When LuTe (No. 187) is calculated with r2SCAN+rVV10, for the best-conducting or the mean polarisation, the photon energy at which the interband ε2 reaches 1 for the best-conducting or the mean polarization is 1.35 eV and the lowest plasmon energy ħω_p (highest-conductivity or averaged polarization) is 0.88 eV. We ran r2SCAN+rVV10, for the best-conducting or the mean polarisation on K2BH4 (No. 156) and found that its photon energy at which the interband ε2 reaches 1 for the best-conducting or the mean polarization is 6.94 eV and its lowest plasmon energy ħω_p (highest-conductivity or averaged polarization) is 2.12 eV. When SrLi2Si (No. 59) is calculated with r2SCAN, for the best-conducting or the mean polarisation, the photon energy at which the interband ε2 reaches 1 for the best-conducting or the mean polarization is 0.80 eV. When AuCs2 (No. 139) is calculated with r2SCAN+rVV10, for the best-conducting or the mean polarisation, the photon energy at which the interband ε2 reaches 1 for the best-conducting or the mean polarization is 0.43 eV and the lowest plasmon energy ħω_p (highest-conductivity or averaged polarization) is 7.60 eV. We ran r2SCAN, for the best-conducting or the mean polarisation on MoI2F6 (No. 69) and found that its photon energy at which the interband ε2 reaches 1 for the best-conducting or the mean polarization is 0.50 eV and its lowest plasmon energy ħω_p (highest-conductivity or averaged polarization) is 3.03 eV. We ran r2SCAN, for the best-conducting or the mean polarisation on Bi2SrKO6 (No. 121) and found that its photon energy at which the interband ε2 reaches 1 for the best-conducting or the mean polarization is 1.98 eV and its lowest plasmon energy ħω_p (highest-conductivity or averaged polarization) is 1.60 eV. When 1T-ZrTe2 is calculated with r2SCAN, for the best-conducting or the mean polarisation, the photon energy at which the interband ε2 reaches 1 for the best-conducting or the mean polarization is 0.62 eV. We ran r2SCAN+rVV10, for the best-conducting or the mean polarisation on Li3H2 (No. 164) and found that its photon energy at which the interband ε2 reaches 1 for the best-conducting or the mean polarization is 2.65 eV and its lowest plasmon energy ħω_p (highest-conductivity or averaged polarization) is 2.09 eV. When Nb3SrO6 (No. 189) is calculated with r2SCAN, for the best-conducting or the mean polarisation, the photon energy at which the interband ε2 reaches 1 for the best-conducting or the mean polarization is 0.33 eV and the lowest plasmon energy ħω_p (highest-conductivity or averaged polarization) is 4.72 eV. We ran r2SCAN+rVV10, for the best-conducting or the mean polarisation on Lu2RuCF2 (Immm) and found that its photon energy at which the interband ε2 reaches 1 for the best-conducting or the mean polarization is 1.43 eV and its lowest plasmon energy ħω_p (highest-conductivity or averaged polarization) is 15.97 eV. We ran r2SCAN+rVV10, for the best-conducting or the mean polarisation on Rb2H (No. 166) and found that its photon energy at which the interband ε2 reaches 1 for the best-conducting or the mean polarization is 1.46 eV and its lowest plasmon energy ħω_p (highest-conductivity or averaged polarization) is 2.11 eV. We ran r2SCAN+rVV10, for the best-conducting or the mean polarisation on RhMg2BaH8 (No. 166) and found that its photon energy at which the interband ε2 reaches 1 for the best-conducting or the mean polarization is 0.55 eV and its lowest plasmon energy ħω_p (highest-conductivity or averaged polarization) is 1.70 eV. We ran r2SCAN, for the best-conducting or the mean polarisation on TiAlB4 (P6/mmm) and found that its photon energy at which the interband ε2 reaches 1 for the best-conducting or the mean polarization is 0.51 eV. When RhCaLi2 (No. 225) is calculated with r2SCAN, for the best-conducting or the mean polarisation, the photon energy at which the interband ε2 reaches 1 for the best-conducting or the mean polarization is 0.42 eV. We ran r2SCAN, for the best-conducting or the mean polarisation on Pt3AgO6 (No. 65) and found that its photon energy at which the interband ε2 reaches 1 for the best-conducting or the mean polarization is 0.45 eV. When ZrCl3 (No. 193) is calculated with r2SCAN, for the best-conducting or the mean polarisation, the photon energy at which the interband ε2 reaches 1 for the best-conducting or the mean polarization is 0.41 eV and the lowest plasmon energy ħω_p (highest-conductivity or averaged polarization) is 2.41 eV. We ran r2SCAN+rVV10, for the best-conducting or the mean polarisation on LuHCl (No. 166) and found that its photon energy at which the interband ε2 reaches 1 for the best-conducting or the mean polarization is 0.43 eV. We ran r2SCAN+rVV10, for the best-conducting or the mean polarisation on Hg3SbF6 (No. 164) and found that its photon energy at which the interband ε2 reaches 1 for the best-conducting or the mean polarization is 1.40 eV and its lowest plasmon energy ħω_p (highest-conductivity or averaged polarization) is 1.27 eV. When ZnNaSb (No. 129) is calculated with r2SCAN+rVV10, for the best-conducting or the mean polarisation, the photon energy at which the interband ε2 reaches 1 for the best-conducting or the mean polarization is 1.64 eV. We ran r2SCAN+rVV10, for the best-conducting or the mean polarisation on NbCa2ON2 (No. 164) and found that its photon energy at which the interband ε2 reaches 1 for the best-conducting or the mean polarization is 1.12 eV. When NaTe (No. 194) is calculated with r2SCAN+rVV10, for the best-conducting or the mean polarisation, the photon energy at which the interband ε2 reaches 1 for the best-conducting or the mean polarization is 4.66 eV and the lowest plasmon energy ħω_p (highest-conductivity or averaged polarization) is 3.94 eV. When Cu3CsS3 (No. 189) is calculated with r2SCAN+rVV10, for the best-conducting or the mean polarisation, the photon energy at which the interband ε2 reaches 1 for the best-conducting or the mean polarization is 0.43 eV and the lowest plasmon energy ħω_p (highest-conductivity or averaged polarization) is 2.44 eV. When Rb3I2 (R-3m) is calculated with r2SCAN, for the best-conducting or the mean polarisation, the photon energy at which the interband ε2 reaches 1 for the best-conducting or the mean polarization is 5.49 eV and the lowest plasmon energy ħω_p (highest-conductivity or averaged polarization) is 1.30 eV. When ZrScTe4I (No. 25) is calculated with r2SCAN+rVV10, for the best-conducting or the mean polarisation, the photon energy at which the interband ε2 reaches 1 for the best-conducting or the mean polarization is 0.53 eV. When Rb3BrF (P3m1) is calculated with r2SCAN, for the best-conducting or the mean polarisation, the photon energy at which the interband ε2 reaches 1 for the best-conducting or the mean polarization is 6.68 eV and the lowest plasmon energy ħω_p (highest-conductivity or averaged polarization) is 1.65 eV. We ran r2SCAN+rVV10, for the best-conducting or the mean polarisation on HgRbCl (No. 129) and found that its photon energy at which the interband ε2 reaches 1 for the best-conducting or the mean polarization is 2.29 eV. When Cu3Sr2O5 (No. 65) is calculated with r2SCAN, for the best-conducting or the mean polarisation, the photon energy at which the interband ε2 reaches 1 for the best-conducting or the mean polarization is 1.92 eV and the lowest plasmon energy ħω_p (highest-conductivity or averaged polarization) is 2.92 eV.